| formula | symmetry | system | theory | result |
|---|---|---|---|---|
| Pt2Ni2GeSi3 | Pm | -1.6% biaxial strain in the (100) plane | DFT-PBE | density of states within about 0.2 eV of the Fermi level 0.339 states/eV per atom; mean in-plane stress, positive in tension -4.245 GPa |
| GaLuO3 | Imm2 | - | DFT-PBE | lowest optical phonon at the zone centre (negative if imaginary) -124.9 cm⁻¹ |
| Cd2Zn3S4Se | R3m | - | DFT-PBE | electron effective mass 0.15 electron masses |
| Pb3S2Se | Immm | - | DFT-PBE | volume 28 Å³ per atom |